Computed values

Task: estimate the r2SCAN result for an O vacancy near the interface of the (001) face of monoclinic ZrO2 on amorphous SiO2 (6.2 Å into the amorphous SiO2 from interface 2, at a site bonded to 2 Si) (remark: one site in one model; a metastable level in HSE06; includes a wider rearrangement of the stack; the same calculation in HSE06 missed its lab check).
Answer: +1/0 transition energy with respect to the valence-band top of monoclinic ZrO2 1.58 eV